Simulation summary

Q: What does r²SCAN give for a-Al2O3/a-InGaZnO4 interface with a nearby oxygen vacancy (5.1 Å deep in a-Al2O3, measured from interface 1) (remark: one site in one model; one charge is only metastable; the same calculation in HSE06 missed its lab check)?
A: The +1/0 CTL referenced to the VBM of amorphous InGaZnO4 is 2.50 eV.

Task: estimate the r²SCAN result for V_O with added H near the a-SiO2/a-InGaZnO4 interface (model 2) (0.5 Å deep in a-InGaZnO4, measured from interface 2) (remark: one site in one model; the glass itself may hold the carrier; the passivant doesn't stay bonded at the defect; includes a wider rearrangement of the stack; the same calculation in HSE06 missed its lab check).
Answer: +3/+1 CTL referenced to the VBM of amorphous InGaZnO4 1.39 eV

Q: What does HISS give for an O vacancy with added H near the interface of amorphous HfO2 on amorphous InGaZnO4 (1.9 Å into the amorphous HfO2 from interface 1) (remark: one site in one model; one charge is only metastable; the passivant doesn't stay bonded at the defect; includes a wider rearrangement of the stack; the same calculation in HSE06 missed its lab check)?
A: The +3/+1 CTL referenced to the VBM of amorphous InGaZnO4 is 4.69 eV.